Computed values

rVV10 run on V₂WMoTe₈ (Pmm2), substitutional selenium impurity at the tellurium site (Se(Te)) (next to 2 Mo and 1 V), 1 in every 16 substituted (remark: doubtful: the average over energy may be far from the value at the Fermi level itself, and can even change the other way) finished: spin polarization near E_F = -16.76 %
DFT-r2SCAN run on MgNi₂O₄ (C2/m) finished: spin polarization near E_F = 99.95 %, largest local magnetic moment (spin contribution) = 0.915 μB
DFT-r2SCAN run on Cr3Si-type V₃Au, substitutional platinum impurity at the gold site (Pt(Au)), 1 in every 8 substituted finished: spin polarization near E_F = 20.10 %, largest local magnetic moment (spin contribution) = 0.632 μB
DFT-PBEsol run on (112̄0) Co₃Zn surface (P6̄m2), 7.5 Å slab (remark: doubtful) finished: spin polarization near E_F = -67.72 %
vdW-DF-cx run on (110) MnPt₄Ni₅ surface (P4/m), 8.4 Å slab (remark: doubtful) finished: spin polarization near E_F = -30.07 %
DFT-r2SCAN run on WOI3 (P42/mnm), neutral Cu interstitial, 40-atom cell (remark: doubtful: the run may have ended in a false, metastable or unconverged electronic or spin state) finished: spin polarization near E_F = 22.40 %, total spin moment m_s of the cell = 4.891 μB
DFT-r2SCAN run on (010) HfZrVN₃ surface (Imm2), 8.9 Å slab (remark: doubtful) finished: spin polarization near E_F = 0.06 %
DFT-PBEsol run on (110) Ti₃TaCoAl₅ surface (P4mm), 7.9 Å slab (remark: doubtful) finished: spin polarization near E_F = 0.39 %
DFT-PBEsol run on Ti2Ni9Zn (P4/mmm) finished: spin polarization near E_F = -16.57 %, largest local magnetic moment (spin contribution) = 0.304 μB
DFT-PBEsol run on (001) FeCu₈ surface (I4/mmm), 3.5 Å slab (remark: not the ground state) finished: spin polarization near E_F = -59.31 %, largest local magnetic moment (spin contribution) = 2.930 μB
DFT-r2SCAN run on cubic perovskite SrFeO₃ (Pm3̄m), substitutional cadmium impurity at the iron site (CdFe), 1 in every 7 substituted (remark: doubtful) finished: spin polarization near E_F = 58.66 %
DFT-PBEsol run on (100) RuFeSi surface (Cmcm), 3.8 Å slab finished: spin polarization near E_F = 0.54 %, largest local magnetic moment (spin contribution) = 1.893 μB
DFT-PBEsol run on Fr₂AgF₆ (Fm3̄m), neutral copper interstitial (Cuᵢ), supercell size: 36 atoms finished: spin polarization near E_F = 72.00 %, largest local magnetic moment (spin contribution) = 1.019 μB
DFT-PBEsol run on (010) Pd₃NiZn₂ surface (Cmmm), 19.0 Å slab (remark: doubtful) finished: spin polarization near E_F = -39.04 %
r2SCAN+rVV10 run on Co₃Ag (P6̄m2), substitutional zinc impurity at the silver site (ZnAg), 1 in every 9 substituted finished: spin polarization near E_F = -68.12 %
DFT-PBEsol run on Heusler HfCo₂Sn (remark: doubtful) finished: spin polarization near E_F = -23.31 %
HSE03 run on Pt3Ni (R-3m), (11-20) surface, 6.8 Å film finished: spin polarization near E_F = 13.48 %, largest local magnetic moment (spin contribution) = 1.448 μB
r2SCAN+rVV10 run on (111) Ni₈N surface (Fm3̄m), 4.1 Å slab (remark: doubtful) finished: spin polarization near E_F = -31.58 %, largest local magnetic moment (spin contribution) = 1.010 μB
DFT (LDA) run on MnNiSn (F-43m), (110) surface, 10.2 Å film (remark: doubtful) finished: spin polarization near E_F = 1.55 %
HSE03 run on CoNi₃Al₄ (Pmmm), substitutional lithium impurity at the nickel site (LiNi) (site 2 of 2), 1 in every 12 substituted finished: spin polarization near E_F = -9.17 %, largest local magnetic moment (spin contribution) = 1.487 μB
DFT-r2SCAN run on NpTe (Fm-3m), (110) surface, 8.6 Å film (remark: doubtful) finished: spin polarization near E_F = 49.18 %
r2SCAN+rVV10 run on Co₂AlGe (P4/mmm), substitutional indium impurity at the germanium site (InGe), 1 in every 8 substituted finished: spin polarization near E_F = 32.16 %, total spin moment m_s of the cell = 10.25 μB, largest local magnetic moment (spin contribution) = 0.806 μB
HISS run on MgSc3S (Pm-3m), Fe substituting for Mg, 1 in 8 finished: spin polarization near E_F = 3.88 %, total spin moment m_s of the cell = 0.862 μB, largest local magnetic moment (spin contribution) = 3.915 μB
DFT-r2SCAN run on Fe3PtPd2 (Pmmm), (110) surface, 6.5 Å film (remark: doubtful) finished: spin polarization near E_F = -61.79 %